First-principles data

| compound | space group | case | method | remark | result |
|---|---|---|---|---|---|
| InSnTe3 | P-31m | - | rVV10 | - | lowest optical phonon frequency at Γ (imaginary shown as negative) 17.74 1/cm |
| TaRuNiCu | Pmmm | - | DFT (LDA) | - | enthalpy of formation -0.22 eV/atom |
| tetragonal MgCu$_2$B$_2$ | I4/mmm | - | DFT-PBEsol | - | room-temperature resistivity 16.3 uOhm cm |
| monoclinic AlIn$_3$S$_2$Se$_4$ | Cm | - | DFT-PBEsol | doubtful | harmonic mean of the directional hole effective masses 0.437 m₀ |
| orthorhombic HfPtNiCu | Pmmm | - | DFT-HSE06 | - | mean atomic volume 14.5 Å³ per atom |
| rhombohedral Cs$_3$Au$_3$P$_2$ | R$\bar{3}$m | under uniaxial strain of +2.25% in the [11$\bar{2}$0] direction | DFT-PBEsol | without LO-TO splitting | maximum zone-center phonon frequency (no LO-TO splitting) 317 1/cm |
| CaIr2SiSn | I4mm | - | DFT-HSE06 | - | bulk elastic modulus 123 GPa |
| monoclinic SrCaSn$_2$TeS$_3$ | Pm | - | vdW-DF2 | - | mean atomic volume 30.9 Å³ per atom |